{"formula": "a-In-Ga-Zn-O (In:Ga:Zn = 2:1:3) containing an H_i defect", "case": "averaged across sites", "xc": "HSE06 + transition-state theory with r2SCAN prefactors", "remark": "a learned potential made the glass; not checked against measurements", "lg(k/s⁻¹) of the lowest-barrier H⁺ hop to a different O at 100 °C, charge state +1": 6.6, "lg(k/s⁻¹) of the lowest-barrier H⁺ hop to a different O at 250 °C, charge state +1": 8.3, "lg(k/s⁻¹) of the lowest-barrier H⁺ hop to a different O at 400 °C, charge state +1": 9.4}
{"formula": "V_O defect in amorphous Ga-Zn oxide, Ga/Zn = 5/1", "case": "averaged across sites", "xc": "r2SCAN + transition-state theory", "remark": "a learned potential made the glass; not checked against measurements", "lg(k/s⁻¹) of lowest-barrier vacancy hopping at 100 °C in charge state +2": 3.3, "lg(k/s⁻¹) of lowest-barrier vacancy hopping at 250 °C in charge state +2": 6.1, "lg(k/s⁻¹) of lowest-barrier vacancy hopping at 400 °C in charge state +2": 7.7}
{"formula": "substitutional H on an O site in amorphous indium zinc oxide (In/Zn = 1/3)", "case": "averaged across sites", "xc": "HISS + transition-state theory with r2SCAN prefactors", "remark": "a learned potential made the glass; not checked against measurements; in r2SCAN it would probably ionise first at some sites", "log10 hopping rate [s⁻¹], metal-bound H to OH, lowest-E_a hop, charge state +1, 100 °C": -5.3, "log10 hopping rate [s⁻¹], metal-bound H to OH, lowest-E_a hop, charge state +1, 250 °C": -0.1, "log10 hopping rate [s⁻¹], metal-bound H to OH, lowest-E_a hop, charge state +1, 400 °C": 2.9}
{"formula": "substitutional H on an O site (H_O) in low-density amorphous InGaZnO₄ (5.53 g/cm³)", "case": "averaged across sites", "xc": "r2SCAN + transition-state theory", "remark": "a learned potential made the glass; not checked against measurements", "log10 of the hop rate (s⁻¹) for the lowest-barrier H jump between metal atoms, charge state +1, 100 °C": -4.9, "log10 of the hop rate (s⁻¹) for the lowest-barrier H jump between metal atoms, charge state +1, 250 °C": 0.4, "log10 of the hop rate (s⁻¹) for the lowest-barrier H jump between metal atoms, charge state +1, 400 °C": 3.3}
{"formula": "an O vacancy holding two H in amorphous In-Ga-Zn oxide (In:Ga:Zn = 1:1:4)", "case": "mean over sites", "xc": "DD-PBE0 + transition-state theory with r2SCAN prefactors", "remark": "a learned potential made the glass; not checked against measurements", "log10 of the hop rate (s⁻¹) for the lowest-barrier H jump between metal atoms, charge state 0, 100 °C": 2.4, "log10 of the hop rate (s⁻¹) for the lowest-barrier H jump between metal atoms, charge state 0, 250 °C": 5.4, "log10 of the hop rate (s⁻¹) for the lowest-barrier H jump between metal atoms, charge state 0, 400 °C": 7.0}
{"formula": "H₂ molecule at an interstitial site in amorphous InGaZnO with an In:Ga:Zn ratio of 5:1:6", "case": "mean over sites beside voids", "xc": "r2SCAN + transition-state theory", "remark": "a learned potential made the glass; not checked against measurements", "log10 of the per-second rate of H₂ relocation over the lowest barrier, 0 charge state, 100 °C": -0.7, "log10 of the per-second rate of H₂ relocation over the lowest barrier, 0 charge state, 250 °C": 3.1, "log10 of the per-second rate of H₂ relocation over the lowest barrier, 0 charge state, 400 °C": 5.2}
{"formula": "a-In-Ga-Zn-O (In:Ga:Zn = 2:1:1) containing an H_i defect", "case": "averaged across sites", "xc": "HSE06 + transition-state theory with r2SCAN prefactors", "remark": "a learned potential made the glass; not checked against measurements; in r2SCAN it would probably ionise first at some sites", "log10 of the hop rate (s⁻¹) for the lowest-barrier H jump between metal atoms, charge state -1, 100 °C": 2.4, "log10 of the hop rate (s⁻¹) for the lowest-barrier H jump between metal atoms, charge state -1, 250 °C": 5.5, "log10 of the hop rate (s⁻¹) for the lowest-barrier H jump between metal atoms, charge state -1, 400 °C": 7.2}
{"formula": "V_OH defect (one H inside an O vacancy) in a-In-Ga-Zn-O with In:Ga:Zn = 10:1:1", "case": "averaged across sites", "xc": "r2SCAN + transition-state theory", "remark": "a learned potential made the glass; not checked against measurements; in r2SCAN it would probably ionise first at some sites", "log10 hopping rate [s⁻¹], metal-bound H to OH, lowest-E_a hop, charge state +1, 100 °C": -0.3, "log10 hopping rate [s⁻¹], metal-bound H to OH, lowest-E_a hop, charge state +1, 250 °C": 3.5, "log10 hopping rate [s⁻¹], metal-bound H to OH, lowest-E_a hop, charge state +1, 400 °C": 5.7}
{"formula": "an O vacancy holding one H in amorphous Ga-Zn oxide (Ga:Zn = 1:1)", "case": "mean over sites", "xc": "HSE06 (relaxed in HSE06) + transition-state theory with r2SCAN prefactors", "remark": "a learned potential made the glass; not checked against measurements", "log10 of the hop rate (s⁻¹) for the lowest-barrier H jump between metal atoms, charge state +1, 100 °C": -11.9, "log10 of the hop rate (s⁻¹) for the lowest-barrier H jump between metal atoms, charge state +1, 250 °C": -4.7, "log10 of the hop rate (s⁻¹) for the lowest-barrier H jump between metal atoms, charge state +1, 400 °C": -0.7}
{"formula": "a-In-Ga-Zn-O (In:Ga:Zn = 2:2:1) containing an H_i defect", "case": "averaged across sites", "xc": "HSE06 + transition-state theory with r2SCAN prefactors", "remark": "a learned potential made the glass; not checked against measurements; in r2SCAN it would probably ionise first at some sites", "log10 of the hop rate (s⁻¹) for the lowest-barrier H jump between metal atoms, charge state -1, 100 °C": 4.4, "log10 of the hop rate (s⁻¹) for the lowest-barrier H jump between metal atoms, charge state -1, 250 °C": 6.9, "log10 of the hop rate (s⁻¹) for the lowest-barrier H jump between metal atoms, charge state -1, 400 °C": 8.2}
{"formula": "V_O defect in amorphous In-Ga-Zn oxide, In/Ga/Zn = 3/2/1", "case": "averaged across sites", "xc": "HISS + transition-state theory with r2SCAN prefactors", "remark": "a learned potential made the glass; not checked against measurements", "lg(k/s⁻¹) of lowest-barrier vacancy hopping at 100 °C in charge state +2": 3.9, "lg(k/s⁻¹) of lowest-barrier vacancy hopping at 250 °C in charge state +2": 6.3, "lg(k/s⁻¹) of lowest-barrier vacancy hopping at 400 °C in charge state +2": 7.9}
{"formula": "oxygen vacancy in amorphous Ga₂O₃", "case": "averaged across sites", "xc": "DD-PBE0 + transition-state theory with r2SCAN prefactors", "remark": "a learned potential made the glass; not checked against measurements; in r2SCAN it would probably ionise first at most sites; a larger cell would probably lower r2SCAN's barrier at most sites", "lg(k/s⁻¹) of lowest-barrier vacancy hopping at 100 °C in charge state 0": -13.8, "lg(k/s⁻¹) of lowest-barrier vacancy hopping at 250 °C in charge state 0": -5.9, "lg(k/s⁻¹) of lowest-barrier vacancy hopping at 400 °C in charge state 0": -1.5}
{"formula": "O vacancy occupied by a single H atom in a-In₂O₃", "case": "averaged across sites", "xc": "HSE06 (relaxed in HSE06) + transition-state theory with r2SCAN prefactors", "remark": "a learned potential made the glass; not checked against measurements; in r2SCAN it would probably ionise first at some sites", "log10 hopping rate [s⁻¹], metal-bound H to OH, lowest-E_a hop, charge state +1, 100 °C": -2.3, "log10 hopping rate [s⁻¹], metal-bound H to OH, lowest-E_a hop, charge state +1, 250 °C": 2.1, "log10 hopping rate [s⁻¹], metal-bound H to OH, lowest-E_a hop, charge state +1, 400 °C": 4.6}
{"formula": "a-In-Ga-Zn-O (In:Ga:Zn = 3:1:2) containing an H_i defect", "case": "averaged across sites", "xc": "HSE06 + transition-state theory with r2SCAN prefactors", "remark": "a learned potential made the glass; not checked against measurements; in r2SCAN it would probably ionise first at some sites", "log10 of the hop rate (s⁻¹) for the lowest-barrier H jump between metal atoms, charge state -1, 100 °C": 2.0, "log10 of the hop rate (s⁻¹) for the lowest-barrier H jump between metal atoms, charge state -1, 250 °C": 5.2, "log10 of the hop rate (s⁻¹) for the lowest-barrier H jump between metal atoms, charge state -1, 400 °C": 7.0}
{"formula": "two H trapped at one O vacancy in amorphous In–Ga–Zn–O with an In:Ga:Zn cation ratio of 1:3:6", "case": "averaged across sites", "xc": "HSE06 + transition-state theory with r2SCAN prefactors", "remark": "a learned potential made the glass; not checked against measurements", "log10 of the rate per second for two H on metal sites converting to one H on metal and a hydroxyl, lowest-barrier path, charge 0, at 100 °C": -1.7, "log10 of the rate per second for two H on metal sites converting to one H on metal and a hydroxyl, lowest-barrier path, charge 0, at 250 °C": 2.5, "log10 of the rate per second for two H on metal sites converting to one H on metal and a hydroxyl, lowest-barrier path, charge 0, at 400 °C": 4.9}
{"formula": "an O vacancy in amorphous In-Zn oxide (In:Zn = 1:1)", "case": "mean over sites", "xc": "HSE06 + transition-state theory with r2SCAN prefactors", "remark": "a learned potential made the glass; not checked against measurements", "lg(k/s⁻¹) of lowest-barrier vacancy hopping at 100 °C in charge state +2": 4.7, "lg(k/s⁻¹) of lowest-barrier vacancy hopping at 250 °C in charge state +2": 6.9, "lg(k/s⁻¹) of lowest-barrier vacancy hopping at 400 °C in charge state +2": 8.3}